| Crystal | Space group | System | Theory | Remark | Lowest optical phonon at the zone centre (negative if imaginary) [cm⁻¹] |
|---|---|---|---|---|---|
| WSeO6 | #51 | - | MACE-MPA-0 (machine-learned potential) | doubtful: it relaxed to a cell whose proportions differ from the given one's by over 8% | -300.7 |
| A15 V3Si | Pm-3n | +1% biaxial strain in the (111) plane, other dimensions held | PET-MAD-S 1.6 (machine-learned potential) | - | 167.3 |
| MnNiB2P2 | #6 | - | PET-OMat-S (machine-learned potential) | - | 114.6 |
| Fe7Co4Ni3 | #99 | - | EAM (force field) | - | 61.71 |